Computed values

[GFN1-xTB (tight binding)] TaW3S8 [Cm]: mean density of states in a window of roughly ±0.4 eV centred on EF = 0.341 states/eV per atom
[r2SCAN] SiC [C2]: mean density of states in a window of roughly ±0.4 eV centred on EF = 0.135 states/eV per atom
[LDA] Zr2CN [P4/mmm], P4/mmm chemical order, 67% hetero-pairs: mean density of states in a window of roughly ±0.4 eV centred on EF = 0.252 states/eV per atom
[PBE] orthorhombic W2C, +1.6% [001] uniaxial strain: mean density of states in a window of roughly ±0.4 eV centred on EF = 0.489 states/eV per atom, E(ε) − E(0) = 3.654 meV atom⁻¹, uniaxial stress (+ tensile, − compressive) = 6.072 GPa
[PBE] WMo7N8 [P2/m]: mean density of states in a window of roughly ±0.4 eV centred on EF = 0.410 states/eV per atom
[revTPSS] lautite (CuAsS) [Pnma], (001) biaxial strain, ε∥ = +2%, ε⊥ = 0: mean density of states in a window of roughly ±0.4 eV centred on EF = 0.103 states/eV per atom
[RPBE] TaSSe [P63mc] (remark: doubtful): mean density of states in a window of roughly ±0.4 eV centred on EF = 0.626 states/eV per atom
[SCAN] LiNb4O5F [P4/mmm]: mean density of states in a window of roughly ±0.4 eV centred on EF = 0.201 states/eV per atom
[LDA] Ti2TaAlC2 [P63/mmc], biaxially strained by -3.6% in the (0001) plane: mean density of states in a window of roughly ±0.4 eV centred on EF = 0.357 states/eV per atom
[optB86b-vdW] WSb2 [Pnnm]: mean density of states in a window of roughly ±0.4 eV centred on EF = 0.741 states/eV per atom
[PBE] Nb2ZrN3 [P-3m1]: mean density of states in a window of roughly ±0.4 eV centred on EF = 0.297 states/eV per atom
[PBE] zeta phase FeZn13, biaxially strained by -2% in the (001) plane: mean density of states in a window of roughly ±0.4 eV centred on EF = 0.311 states/eV per atom, spin polarization near EF = -15.49 %, maximum atom-resolved spin moment = 0.887 Bohr magnetons, average in-plane normal stress (+ tensile, − compressive) = -3.177 GPa